Simulation summary

r2SCAN+rVV10 gives MoO2Cl2 adsorbed on a full inhibitor layer of butylphosphonic acid (bound by BuPO3H2 + OH* → PC4H10O3* + H2O; 1.4 per nm²) on amorphous WO3 with an OH density of 4.1 nm⁻², as a model of native W oxide (cell footprint 1.46 nm²) (remark: not checked against measurements; includes a rearrangement of the surface; one patch of a glass that a learned potential made) an E_ads of the molecule (negative = bound) of -0.82 eV.
transition-state theory on rev-vdW-DF2//r2SCAN+rVV10 predicts that tricarbonyl(trimethylenemethane)ruthenium adsorbed on Cu(100) with a c(2×2) Cl overlayer at half-monolayer coverage in fourfold hollows (1.01 nm² slab cell, gas phase at 10 Pa) (remark: not checked against measurements) has a lg θeq for molecular adsorption at 250 °C, with no reactions considered of -10.0.
transition-state theory on rev-vdW-DF2//r2SCAN+rVV10 predicts that the reaction O-H* + LaCp3 → O-La(C5H5)2* + CpH (LaCp3 = tris(cyclopentadienyl)lanthanum) at a full inhibitor layer of aniline (bound by aniline + OH* → C6H6N* + H2O; 4.2 per nm²) on amorphous HfO2 film surface with an areal OH density of 6.7/nm² (1.19 nm² slab cell, gas phase at 10 Pa) (remark: not checked against measurements; a surface atom is drawn up, over an unknown barrier; an unconfirmed saddle; one patch of a glass that a learned potential made; with estimated vibrations) has a log10(k/s⁻¹) from the adsorbed state at 250 °C of -12.8.
r2SCAN+rVV10 predicts that the reaction O-H* + GaCl3 → O-GaCl2* + HCl at a full inhibitor layer of aniline (bound by aniline + OH* → C6H6N* + H2O; 4.5 per nm²) on amorphous Al2O3 film surface with an areal OH density of 7.2/nm² (cell footprint 1.11 nm²) (remark: one patch of a glass that a learned potential made; the slab has a lower form) has a Bader partial charge on the reacting H atom in the transition-state structure of 0.57 e, a Bader partial charge on the reacting Ga atom in the transition-state structure of 1.78 e and a Bader partial charge on the reacting Cl atom in the transition-state structure of -0.62 e.
transition-state theory on optB88-vdW//r2SCAN+rVV10 gives the reaction MoOCl4 → MoOCl3* + Cl* on 0.50 ML O/W(110) in the (2×1) phase (3-fold hollow sites) (1.13 nm² slab cell, gas phase at 10 Pa) (remark: r2SCAN+rVV10 missed its lab check on sticking probabilities; a structure isn't fully relaxed; with estimated vibrations) a lg(k_rev/s⁻¹), T = 250 °C of 3.5 and a decadic logarithm of the reaction probability per incident molecule at 250 °C of 0.0.
r2SCAN+rVV10 predicts that the reaction HfCp(NMe2)3 → C11H22HfN3* + H* (by C-H scission, on the surface's metal atoms; HfCp(NMe2)3 = (cyclopentadienyl)tris(dimethylamido)hafnium) on (2×2) oxygen-covered Ru(0001) surface (¼ ML in threefold hcp sites) (cell footprint 1.01 nm²) (remark: not checked against measurements) has a reaction energy from the separated reactants to the adsorbed products, with the surface annealed of -2.53 eV.
transition-state theory on optB88-vdW//r2SCAN+rVV10 gives the reaction Hf(NMe2)4 → C8H23HfN4* + H* (by C-H scission, on the surface's metal atoms; Hf(NMe2)4 = tetrakis(dimethylamido)hafnium) at a full inhibitor layer of butanethiol (bound by BuSH → C4H9S* + ½ H2; 5.0 per nm²), less one molecule per cell, on 0.50 ML O/Mo(110) in the (2×1) phase (3-fold hollow sites) (1.82 nm² slab cell, gas phase at 10 Pa) (remark: not checked against measurements; a product has no bond to the surface, and might desorb; an unconfirmed saddle; the inhibitors move aside, over an unknown barrier; the reference layer relaxed to a lower form; with estimated vibrations) a lg(k_rev/s⁻¹), T = 250 °C of 9.0.
ωB97M-V//r2SCAN+rVV10 gives TiCl4 adsorbed on a full inhibitor layer of acetylacetone (enol) (bound by Hacac + OH* → C5H7O2* + H2O; 2.0 per nm²), less one molecule per cell, on amorphous TiO2 film surface with an areal OH density of 4.1/nm² (cell footprint 1.46 nm²) (remark: not checked against measurements; a better pose may have been missed; one patch of a glass that a learned potential made) an E_ads of the molecule (negative = bound) of -1.00 eV.
transition-state theory on optB88-vdW//r2SCAN+rVV10 gives trimethylgallium adsorbed on a full inhibitor layer of (dimethylamino)trimethylsilane (bound by SiMe3(NMe2) + H* → SiC3H9* + C2H7N; 2.8 per nm²), less one molecule per cell, on amorphous SiO2 film surface with an areal OH density of 4.1/nm² (cell footprint 1.45 nm²) (remark: not checked against measurements; one patch of a glass that a learned potential made; the slab has a lower form; with estimated vibrations) a decadic logarithm of the molecular desorption rate constant in s⁻¹ at 150 °C of 11.2 and a decadic logarithm of the molecular desorption rate constant in s⁻¹ at 250 °C of 12.8.
rev-vdW-DF2//r2SCAN+rVV10 gives Co(CO)3(NO) adsorbed on a full inhibitor layer of aniline (bound by aniline → C6H6N* + ½ H2; 4.5 per nm²) on clean (100)-oriented TiN surface (cell footprint 1.78 nm²) (remark: not checked against measurements) an E_ads of the molecule (negative = bound) of -0.24 eV.
r2SCAN+rVV10 predicts that the reaction Ru(EtCp)2 → C14H17Ru* + H* (by C-H scission; Ru(EtCp)2 = bis(ethylcyclopentadienyl)ruthenium) at a full inhibitor layer of butanethiol (bound by BuSH → C4H9S* + ½ H2; 6.5 per nm²) on clean (110)-oriented NiAl surface (cell footprint 0.92 nm²) (remark: not checked against measurements; a surface atom is drawn up, over an unknown barrier; an inhibitor lifts off the surface, over an unknown barrier; crowded by its periodic images; from a constrained structure, not a true saddle; includes a rearrangement of the surface; its electronic state is in doubt) has an activation energy from the adsorbed state of 3.53 eV.
transition-state theory on optB88-vdW//r2SCAN+rVV10 predicts that the reaction Mo(C6H6)(C6H6·H)* + H2 → MoH(C6H6)(C6H6·H)* + H* (with that H on an atom that held the fragment) on β-Si3N4(0001) with 6.0 OH and 6.0 NH per nm², carrying the product of O-H* + Mo(C6H6)2 → O-Mo(C6H6)(C6H6·H)* (1.50 nm² slab cell, gas phase at 10 Pa) (remark: not checked against measurements; a higher saddle may lie on the way; a lower path may exist; the slab has a lower form; with estimated vibrations) has a log10(k/s⁻¹) from the adsorbed state at 250 °C of 1.8.
transition-state theory on ωB97M-V//r2SCAN+rVV10 predicts that the reaction Ge-H* + SiHCl3 → Ge-SiHCl2* + HCl on Ge(100)-(2×1), with one H on each dimer atom (1.28 nm² cell, gas at 10 Pa) (remark: r2SCAN+rVV10 missed its lab check on sticking probabilities; with estimated vibrations) has a log10(k/s⁻¹) from the adsorbed state at 250 °C of -6.1.
rev-vdW-DF2//r2SCAN+rVV10 predicts that the reaction Si-H* + MoO2(acac)2 → Si-(MoO2(acac)2·H)* (MoO2(acac)2 = bis(acetylacetonato)dioxomolybdenum) on Si(100) (2×1) reconstructed surface with every dimer atom capped by one H (cell footprint 2.36 nm²) (remark: r2SCAN+rVV10 missed its lab check on barriers; a spin crossing wasn't calculated; the path was followed in a higher electronic state) has an activation energy from the adsorbed state of 0.93 eV and a transition-state energy relative to the separated reactants of 0.17 eV.
transition-state theory on r2SCAN+rVV10 gives bis(ethylcyclopentadienyl)ruthenium adsorbed on a full inhibitor layer of butylphosphonic acid (bound by BuPO3H2 → PC4H10O3* + H*; 2.8 per nm²) on w-CoO(0001) with a bridging OH density of 5.7 × 10¹⁴ cm⁻² (Co native oxide model) (1.40 nm² slab cell, gas phase at 10 Pa) (remark: not checked against measurements; with estimated vibrations) a lg θeq for molecular adsorption at 250 °C, with no reactions considered of -5.7.
transition-state theory on rev-vdW-DF2//r2SCAN+rVV10 predicts that MoCl5 adsorbed on a full inhibitor layer of trimethoxy(propyl)silane (bound by Si(nPr)(OMe)3 + H* → SiC5H13O2* + CH4O; 1.6 per nm²) on amorphous Ta2O5 film surface with an areal OH density of 4.7/nm² (cell footprint 1.27 nm²) (remark: not checked against measurements; one patch of a glass that a learned potential made; the slab has a lower form; with estimated vibrations) has an Arrhenius desorption activation energy of the intact molecule at 400 °C of 0.98 eV, a decadic logarithm of the molecular desorption rate constant in s⁻¹ at 250 °C of 8.1, a decadic logarithm of the molecular desorption rate constant in s⁻¹ at 400 °C of 10.3 and a decadic logarithm of the molecular desorption rate constant in s⁻¹ at 550 °C of 11.6.